Computed values

Within r2SCAN+U, β-U₃O₈ is found to have an electron density of states mass of 46 m_e, an effective density of conduction states at 300 K of 7.7e+21 per cm³, a distance to the next conduction band of its spin of 0.00 eV, a hole density of states mass of 36 m_e, an effective density of valence states at 300 K of 5.5e+21 per cm³ and a distance to the next valence band of its spin of 0.00 eV.
Within r²SCAN, HfMn₂Ni₉ (No. 123) is found to have a site moments (Hf) of -0.09 μB and a site moments (Mn) of 3.62 μB.
Co₃Sn₂Se₂ (No. 166) was studied in r²SCAN, where its plasma frequency equals 1.68 eV, its rms Fermi velocity equals 2.42 ×10⁵ m/s, its resistivity times mean free path equals 45.8 ×10⁻¹⁶ Ω m², its lowest plasma frequency equals 1.55 eV, its highest plasma frequency equals 1.91 eV and its resistivity times mean free path along best axis equals 33.2 ×10⁻¹⁶ Ω m².
Within r²SCAN, LaHfZrN₃ (No. 11) is found to have a permittivity at 633 nm (ε1) of 1.8 and a permittivity at 633 nm (ε2) of 5.3.
Within r²SCAN, Sr₂IrPtN (No. 123) is found to have an electrons per atom (filled shells, Ir 5d) of 7.7, a band centre from the Fermi level (filled shells, Ir 5d) of -2.63 eV, an electrons per atom (filled shells, Pt 5d) of 9.6, a band centre from the Fermi level (filled shells, Pt 5d) of -1.60 eV, an electrons per atom (filled shells, N 2p) of 4.2 and a band centre from the Fermi level (filled shells, N 2p) of -4.96 eV.
Within r2SCAN+U+rVV10, VF₄ (No. 55) is found to have a mean spins with what they induce (V) of 1 μB.
Within r²SCAN, Ca2Pd2In3 (C2/m) is found to have a shear modulus of 29.9 GPa, a Young's modulus of 77.8 GPa, a Poisson ratio of 0.30, a density of 6.60 g/cm³, a hydrostatic bulk modulus of 63.2 GPa and a universal anisotropy index of 0.88.
Within r2SCAN + spin-orbit coupling, KLiTiSe₃ (No. 15) is found to have a valence spin splitting of 0.00 meV, a valence spin splitting coefficient α of 0.00 eV Å, a conduction spin splitting of 0.00 meV and a conduction spin splitting coefficient α of 0.00 eV Å.